HgGaI3Br (P-1) was studied in optB86b-vdW, where its volume per atom equals 37 Å³/atom.

BO$_4$Sb (#82) was studied in r2SCAN, where its volume per atom equals 13 Å³/atom.

Within r²SCAN+rVV10, AgSnSbSe3 (P3m1) is found to have a volume per atom of 25 Å³/atom.

Within r²SCAN+rVV10, Ag2IBr (P3m1) is found to have a volume per atom of 32 Å³/atom.